CaMn₂Ga₉ (space group P6/mmm) / DFT-r2SCAN / nearest neighbours (Mn–Ga): 2.34 Å / nearest neighbours (Ca–Ga): 3.40 Å
Y₅Cu₂Al (space group I4/mcm) / DFT-r2SCAN / nearest neighbours (Cu–Cu): 2.74 Å / nearest neighbours (Y–Cu): 2.92 Å / nearest neighbours (Y–Al): 3.25 Å
LaTa₆Sn₆ (space group P6/mmm) / DFT-r2SCAN / nearest neighbours (Ta–Ta): 2.90 Å / nearest neighbours (Ta–Sn): 2.92 Å / nearest neighbours (La–Sn): 3.24 Å
Sr₂₁Co₁₄O₄₃ (space group P1̄) / r2SCAN+U / nearest neighbours (Co–O): 1.81 Å / nearest neighbours (Sr–O): 2.42 Å
K3Ge2I7 (space group I4/mmm) / r2SCAN+rVV10 / nearest neighbours (Ge–I): 2.88 Å / nearest neighbours (K–I): 3.46 Å
Na3La9O3(BO3)8 (space group P-62m) / DFT-r2SCAN / nearest neighbours (B–O): 1.37 Å / nearest neighbours (La–O): 2.41 Å / nearest neighbours (Na–O): 2.43 Å
Ni₂Rh₅ (space group I4/mmm) / DFT-r2SCAN / nearest neighbours (Ni–Ni): 2.47 Å / nearest neighbours (Ni–Rh): 2.58 Å / nearest neighbours (Rh–Rh): 2.66 Å
WIr₂ (space group Pnma) / DFT-r2SCAN / nearest neighbours (W–Ir): 2.69 Å
Sr₂O(SO₄) (space group C2/m) / DFT-r2SCAN / nearest neighbours (S–O): 1.47 Å / nearest neighbours (Sr–O): 2.27 Å
Mo₅CrSi₂ (space group P4̄m2) / DFT-r2SCAN / nearest neighbours (Mo–Cr): 2.39 Å / nearest neighbours (Mo–Mo): 2.42 Å / nearest neighbours (Mo–Si): 2.65 Å
CaLaMg₂Ge₂ (space group P3̄m1) / DFT-r2SCAN / nearest neighbours (Mg–Ge): 2.69 Å / nearest neighbours (Ca–Mg): 3.14 Å / nearest neighbours (La–Ge): 3.34 Å
SrVHTeO₆ (space group P2₁/c) / DFT-r2SCAN / nearest neighbours (H–O): 0.99 Å / nearest neighbours (V–O): 1.66 Å / nearest neighbours (Te–O): 1.85 Å / nearest neighbours (Sr–O): 2.51 Å
NbW₈ (space group I4/mmm) / DFT-r2SCAN / nearest neighbours (W–W): 2.71 Å / nearest neighbours (Nb–W): 2.78 Å
NiGe2 (space group Cmce) / DFT-r2SCAN / nearest neighbours (Ni–Ge): 2.47 Å
MgHf₂Nb (space group P4/mmm) / DFT-r2SCAN / nearest neighbours (Hf–Nb): 2.91 Å / nearest neighbours (Mg–Hf): 3.12 Å
K3Mo4O13F·3H2O (space group P-1) / DFT-r2SCAN / nearest neighbours (O–H): 0.97 Å / nearest neighbours (Mo–O): 1.71 Å / nearest neighbours (Mo–F): 1.92 Å / nearest neighbours (K–F): 2.66 Å / nearest neighbours (K–O): 2.66 Å
Na₂BeCl₄ (space group Pnma) / DFT-r2SCAN / nearest neighbours (Be–Cl): 2.02 Å / nearest neighbours (Na–Cl): 2.73 Å
Tm3Mg2Al2 (space group Cmmm) / DFT-r2SCAN / nearest neighbours (Al–Al): 2.61 Å / nearest neighbours (Mg–Al): 2.97 Å / nearest neighbours (Tm–Al): 3.04 Å / nearest neighbours (Tm–Mg): 3.32 Å
MgGa₂TiO₆ (space group R3) / DFT-r2SCAN / nearest neighbours (Ga–O): 1.89 Å / nearest neighbours (Ti–O): 1.90 Å / nearest neighbours (Mg–O): 2.01 Å
La₄SnSbO (space group Cmcm) / r2SCAN+rVV10 / nearest neighbours (La–O): 2.38 Å / nearest neighbours (La–Sn): 3.29 Å / nearest neighbours (La–Sb): 3.39 Å
Gd₃CmZr₄O₁₄ (space group R3̄m) / DFT-r2SCAN / nearest neighbours (Zr–O): 2.09 Å / nearest neighbours (Gd–O): 2.28 Å / nearest neighbours (Cm–O): 2.33 Å
Cs2TaBr5Cl (space group I4mm) / r2SCAN+rVV10 / nearest neighbours (Ta–Cl): 2.37 Å / nearest neighbours (Ta–Br): 2.54 Å / nearest neighbours (Cs–Br): 3.73 Å
BaRhCuSb₂ (space group P4/nmm) / DFT-r2SCAN / nearest neighbours (Rh–Sb): 2.65 Å / nearest neighbours (Cu–Sb): 2.73 Å / nearest neighbours (Ba–Cu): 3.48 Å
Ba₄Pd₂Au (space group I4̄2d) / DFT-r2SCAN / nearest neighbours (Ba–Pd): 3.16 Å / nearest neighbours (Ba–Au): 3.27 Å
Na3Np2HfS6 (space group C2/m) / DFT-r2SCAN / nearest neighbours (Hf–S): 2.60 Å / nearest neighbours (Np–S): 2.80 Å / nearest neighbours (Na–S): 2.83 Å
YIn7 (space group Fm-3m) / DFT-r2SCAN / nearest neighbours (In–In): 3.31 Å / nearest neighbours (Y–In): 3.31 Å
La₂CoSi (space group Amm2) / DFT-r2SCAN / nearest neighbours (Co–Si): 2.35 Å / nearest neighbours (La–Co): 2.97 Å / nearest neighbours (La–Si): 3.05 Å
SrOsO3 (space group C2/m) / DFT-r2SCAN / nearest neighbours (Os–O): 1.86 Å / nearest neighbours (Sr–O): 2.59 Å
Mn3Fe2Si3 (space group P63/mcm) / DFT-r2SCAN / nearest neighbours (Fe–Fe): 2.35 Å / nearest neighbours (Fe–Si): 2.41 Å / nearest neighbours (Mn–Si): 2.42 Å
YPSe (space group Pnma) / DFT-r2SCAN / nearest neighbours (P–P): 2.36 Å / nearest neighbours (Y–Se): 2.85 Å
TlCaMnBr5 (space group C2/c) / r2SCAN+U+rVV10 / nearest neighbours (Mn–Br): 2.51 Å / nearest neighbours (Ca–Br): 2.78 Å / nearest neighbours (Tl–Br): 3.19 Å
Li4(O2)9 (space group P21/c) / DFT-r2SCAN / nearest neighbours (O–O): 1.21 Å / nearest neighbours (Li–O): 1.94 Å